1. TaAuAl (P4/nmm), (001) surface, 8.7 Å film: DFT (PBEsol) (remark: doubtful) work function 4.62 eV
2. PtAgCu2(100) slab (I4/mmm), 6.0 Å thick film: DFT (PBEsol) work function 5.01 eV
3. LaRhSi2(001) slab (Cmcm), 4.2 Å thick film: SOGGA work function 3.83 eV
4. Zr2TaS6, two-dimensional structure: WC work function 5.28 eV
5. TaW2S3Se3 (Cm), sheet, 1 layer: mBEEF (remark: doubtful) work function 5.50 eV
6. BaScSi(100) slab (P4/nmm), 9.5 Å thick film: TM work function 2.86 eV
7. LaAuGaAl2, (100)-oriented slab, ~9 Å slab cut parallel to {100} of the tetragonal parent structure, with In occupying the outermost Al sites: BEEF-vdW work function 4.18 eV
8. Ta4RhCo(101) slab (P4/mcc), 5.8 Å thick film: HSE06 hybrid DFT work function 4.18 eV
9. TiNb2Mo6(010) slab (P-1), 13.3 Å thick film: mTASK (remark: doubtful: the run may have ended in a false, metastable or unconverged electronic or spin state) work function 3.96 eV
10. Sc6Sn2O(111) slab (Fm-3m), 5.1 Å thick film: DFT (PBEsol) work function 3.79 eV
11. ZrTiAs2(11-20) slab (P63mc), 9.2 Å thick film: DFT (PBEsol) work function 4.09 eV
12. Ta2VMo3(101) slab (P4/mmm), 6.0 Å thick film: r2SCAN+SOC work function 3.79 eV
13. Ti2NbZn(100) slab (I4/mmm), 5.9 Å thick film: HSE06 hybrid DFT work function 3.92 eV
14. Ir2Cu3(10-11) slab (R-3m), 9.2 Å thick film: DFT (PBEsol) work function 5.01 eV
15. RuRh5Al6 (Immm), (001) surface, 18.9 Å film: DFT (PBEsol) work function 4.83 eV
16. YSc2Ni3(110) slab (P4/mmm), 4.5 Å thick film: HSE12s work function 2.96 eV
17. ScAuIn, (11-20) film, about 9 Å thick, with Al for the outermost In: r2SCAN meta-GGA work function 4.33 eV
18. Ag3Te(100) slab (I4/mmm), 10.7 Å thick film: r2SCAN meta-GGA work function 4.29 eV
19. Sr3Ca5(11-20) slab (R-3m), 8.0 Å thick film: optB88-vdW work function 2.56 eV
20. WInO4(001) slab (P21/c), 8.0 Å thick film: HSE06 hybrid DFT work function 6.31 eV
21. SrAl, (11-20)-oriented slab, ~9 Å thick, outermost Al replaced by Sn: HSE06 hybrid DFT work function 3.33 eV
22. Ti2In5(100) slab (P4/mbm), 14.9 Å thick film: r2SCAN meta-GGA work function 3.88 eV
23. Zr4PtAg(110) slab (P4/mmm), 9.4 Å thick film: HSE06 hybrid DFT work function 3.70 eV
24. Ta2CoAl3(10-10) slab (P63/mmc), 13.2 Å thick film: SG4 work function 4.02 eV
25. Au2GeSb(11-20) slab (R-3m), 7.9 Å thick film: SCAN+rVV10 work function 4.80 eV
26. Hf2TaIr (P4/mmm), (110) surface, 6.9 Å film: HSEsol work function 4.49 eV
27. Pt2CuIn4(10-11) slab (R-3m), 3.7 Å thick film: HSEsol work function 4.03 eV
28. Co3PtNi2 (C2/m), (110) surface, 9.7 Å film: HSE12s work function 4.32 eV
29. Ni2AuCu (P4mm), (110) surface, 3.8 Å film: BEEF-vdW work function 5.20 eV
30. Ru5Ir4(100) slab (I4/mmm), 16.1 Å thick film: SG4 work function 4.48 eV
31. HfFe4Ge2 (P42/mnm), (100) surface, 3.5 Å film: DFT (PBEsol) work function 4.40 eV
32. Ag8As(100) slab (I4/mmm), 17.3 Å thick film: TASK work function 3.55 eV